Calculations on the (001) surface of CuSbS2 (C2/c) (5.3 Å film) with DFT-LDA yield an electron affinity (EA) of 4.67 eV. When CuSbS2 (phase not stated) is measured, the electron affinity is 3.43 eV (measured ionisation energy minus 300 K indirect gap, XPS and optical absorption). Calculations on the (11-20) surface of calcium nitride (Ca3N2) (P-3m1, #164) (5.8 Å film) with HSEsol yield an electron affinity (EA) of 2.17 eV. With r2SCAN meta-GGA, we obtain for the (001) surface of RbO4I (I41/a) (12.9 Å film) an electron affinity (EA) of 4.70 eV. With PBEsol+D3(BJ), we obtain for the (10-10) surface of Cs3Cl2Br (P-3m1, #164) (12.8 Å film) an electron affinity (EA) of 1.08 eV. With HSE06+D3, we obtain for a 2D form of indium sulfide (In2S3) (Cm, #8) (2 layers) (remark: doubtful) an electron affinity (EA) of 4.78 eV. With r2SCAN meta-GGA, we obtain for the (1 0 0) surface of Fr2AgAuCl6 (I4/mmm, #139) (7.2 Å film) an electron affinity (EA) of 5.06 eV. With HSE06 hybrid DFT, we obtain for the (1 0 0) surface of In4AlPSb4 (Imm2, #44) (8.9 Å film) an electron affinity (EA) of 3.67 eV. Calculations on the (0 1 0) surface of LaTaN2O (Pmc21, #26) (11.3 Å film) with r2SCAN meta-GGA yield an electron affinity (EA) of 3.35 eV. Calculations on the (0 1 0) surface of TlCNS (Pbcm, #57) (6.7 Å film) with DFT (PBEsol) yield an electron affinity (EA) of 3.73 eV. Calculations on the (010) surface of Cd2Hg3S3Se2 (Imm2) (4.2 Å film) with HSE06 hybrid DFT yield an electron affinity (EA) of 3.87 eV. With rev-vdW-DF2, we obtain for a (010) slab of LuYO4 (about 7 Å thick (on the ordered crystal's own axes)) an electron affinity (EA) of 1.91 eV. With HSE06 hybrid DFT, we obtain for the (10-11) surface of Eu2O2S (P-3m1, #164) (5.9 Å film) (remark: doubtful) an electron affinity (EA) of 1.68 eV.